{"formula": "TiN(111), with a full layer of O in the places of the next N, and H on one O in three, carrying the product of O-H* + MoO2Br2 → O-MoO2Br* + HBr", "case": "H2 adsorbed, 0.93 nm² cell", "xc": "r2SCAN+rVV10", "remark": "not checked against measurements; the reference surface relaxed to a lower form", "non-dissociative adsorption energy (negative if bound) [eV]": -0.07}
{"formula": "disordered RuO2 layer on Ru(0001), with 3.8 OH per nm² (a model of ruthenium's native oxide)", "case": "dicarbonyl(cyclopentadienyl)(ethyl)ruthenium adsorbed, 1.57 nm² cell", "xc": "transition-state theory on rev-vdW-DF2//r2SCAN+rVV10", "remark": "not checked against measurements; its electronic state is in doubt; one patch of a glass that a learned potential made", "Arrhenius E_des for intact molecular desorption at 250 °C [eV]": 0.71, "log10 of the first-order rate constant for molecular desorption in s⁻¹ at 150 °C": 9.6, "log10 of the first-order rate constant for molecular desorption in s⁻¹ at 250 °C": 11.3, "log10 of the first-order rate constant for molecular desorption in s⁻¹ at 350 °C": 12.4, "log10 of the first-order rate constant for molecular desorption in s⁻¹ at 450 °C": 13.1}